Calculated properties

CGeSnV (P3m1, #156), using the GeSiCSn cell parameters / LAK / DOS near E_F (about ±0.2 eV) 0.331 states/eV per atom / near-E_F spin polarization 72.48 % / largest local magnetic moment (spin contribution) 1.466 μB
CV2 (P-3m1, #164) / PW91 / DOS near E_F (about ±0.2 eV) 0.525 states/eV per atom / mean Fermi speed 2.154 10⁵ m/s
Li2PbSn (P4/mmm, #123), uniaxial [110] strain of -1.5% / PBE (remark: doubtful: the k-mesh, or the interpolation on it, may be too coarse) / DOS near E_F (about ±0.2 eV) 0.397 states/eV per atom / mean Fermi speed 9.784 10⁵ m/s
FeIrNi2 (Pmm2, #25), 12 GPa / r²SCAN / DOS near E_F (about ±0.2 eV) 0.698 states/eV per atom / near-E_F spin polarization -1.05 % / largest local magnetic moment (spin contribution) 3.164 μB
AlBNAs (Pmm2) / WC / DOS near E_F (about ±0.2 eV) 0.204 states/eV per atom / mean Fermi speed 8.198 10⁵ m/s
rock-salt HfN, -2.4% biaxial strain parallel to (001), zero out-of-plane strain / PBE / DOS near E_F (about ±0.2 eV) 0.293 states/eV per atom / mean Fermi speed 11.03 10⁵ m/s / energy relative to the unstrained structure 32.32 meV per atom / average in-plane normal stress (+ tensile, − compressive) -19.70 GPa
CPbSnTi (P3m1, #156), 4 GPa / LDA / DOS near E_F (about ±0.2 eV) 0.720 states/eV per atom / near-E_F spin polarization 10.57 % / largest local magnetic moment (spin contribution) 0.610 μB
Cl2Sc (Fm-3m, #225) / rev-vdW-DF2 / DOS near E_F (about ±0.2 eV) 1.872 states/eV per atom / mean Fermi speed 1.176 10⁵ m/s
La2RuAlO6 (P4/mmm) / TPSS / DOS near E_F (about ±0.2 eV) 0.365 states/eV per atom / largest local magnetic moment (spin contribution) 0.001 μB
RhRu3 (P-6m2, #187), using the Ru3Co cell parameters / r²SCAN / DOS near E_F (about ±0.2 eV) 0.762 states/eV per atom / mean Fermi speed 5.844 10⁵ m/s
Hf2N5Nb3 (I4/mmm, #139) / PBEsol / DOS near E_F (about ±0.2 eV) 0.397 states/eV per atom
Mo6PtAl (Pm-3), -1% uniaxial strain along [001] / PBE (remark: doubtful) / DOS near E_F (about ±0.2 eV) 0.610 states/eV per atom